Compound & Theory & Shortest C–Cu bond length between adsorbate and surface [Å] & Largest C-N bond length inside the adsorbate [Å] \\
\hline
CH3N(CH2)CH3 adsorbed on Cu(111) & rev-vdW-DF2 & 2.18 & 1.44 \\